DFT results

an O vacancy with added N near the interface of amorphous Al2O3 on amorphous InGaZn4O7, 6.4 Å into the amorphous InGaZn4O7 from interface 1 by HISS (remark: one site in one model; a metastable level in HSE06; includes a wider rearrangement of the stack; the same calculation in HSE06 missed its lab check) => ε(+4/+3) − E_VBM, a-InGaZn4O7 1.66 eV, ε(+3/+2) − E_VBM, a-InGaZn4O7 1.65 eV